Simulation summary

Compound & Symmetry & Method & Remark & Energy of the first plasmon for the polarisation of highest conductivity or averaged over polarisations [eV] \\
\hline
trigonal lithium calcium scandium oxide Li$_{2}$Ca$_{3}$Sc$_{4}$O$_{8}$ & P-3m1, trigonal & r2SCAN, for the best-conducting or the mean polarisation & above a zero of ε1 at 0.31 eV that is too damped to count & 2.94 \\